DFT results

According to PBEsol, the (110) surface of HfTiN2 (P4/mmm) (4.4 Å film) has an E_vac − E_F of 2.69 eV.
At the PBEsol level, a (110)-oriented surface of orthorhombic WTiSi₄ (F222) (slab thickness = 4.0 Å) shows an E_vac − E_F of 4.31 eV.
At the PBEsol level, a (112̄0)-oriented surface of rhombohedral NbTaCN (R3m) (slab thickness = 6.3 Å) shows an E_vac − E_F of 3.95 eV.
According to PBE, a (010)-oriented surface of orthorhombic ordered Hf₀.₅Ti₀.₅Si₂ (Amm2) (slab thickness = 3.6 Å) has an E_vac − E_F of 4.52 eV.